According to DFT (r2SCAN), Al₂O₅Si (Pmmn) has a r2SCAN full-QHA average linear CTE at room temperature of 5.1 10⁻⁶/K, a r²SCAN fraction of the positive part of CTE(300 K) compensated by modes with γi < 0 of 0.00 %, a r²SCAN coefficient of thermal expansion along the direction of lowest expansion at room temperature of 4.5 10⁻⁶/K and a maximum directional CTE α_max (r2SCAN, 300 K) of 5.6 10⁻⁶/K. When Al2O5Si (sillimanite, Pnma) is measured, the linear thermal expansion coefficient is 6.59 10⁻⁶/K.

According to r²SCAN+rVV10, BeF₄Li₂ (Fd3̄m) has a r2SCAN full-QHA average linear CTE at room temperature of 24.5 10⁻⁶/K and a r²SCAN fraction of the positive part of CTE(300 K) compensated by modes with γi < 0 of 0.00 %.

At the DFT (r2SCAN) level, La₃O₁₃PaTh₃ (R3) shows a r2SCAN full-QHA average linear CTE at room temperature of 9.0 10⁻⁶/K and a r²SCAN fraction of the positive part of CTE(300 K) compensated by modes with γi < 0 of 0.00 %.

According to DFT (r2SCAN), Fe₄Ni₃PtSi₁₆ (P4/mmm) has a r2SCAN full-QHA average linear CTE at room temperature of 9.2 10⁻⁶/K and a r²SCAN fraction of the positive part of CTE(300 K) compensated by modes with γi < 0 of 0.00 %.

At the DFT (r2SCAN) level, Cr₇Lu₂N₉ (R3̄) shows a r2SCAN full-QHA average linear CTE at room temperature of 6.3 10⁻⁶/K and a r²SCAN fraction of the positive part of CTE(300 K) compensated by modes with γi < 0 of 0.00 %.

At the DFT (r2SCAN) level, O₂Zr (P4₂/nmc) shows a r2SCAN full-QHA average linear CTE at room temperature of 11.5 10⁻⁶/K and a r²SCAN fraction of the positive part of CTE(300 K) compensated by modes with γi < 0 of 0.00 %. In the lab, O2Zr (P42/nmc) shows a linear thermal expansion coefficient of 10 10⁻⁶/K (tetragonal, ceramic, yttria-stabilised (Y-TZP)).

At the DFT (r2SCAN) level, BCN (P2/m) shows a r2SCAN full-QHA average linear CTE at room temperature of 1.6 10⁻⁶/K and a r²SCAN fraction of the positive part of CTE(300 K) compensated by modes with γi < 0 of 0.00 %.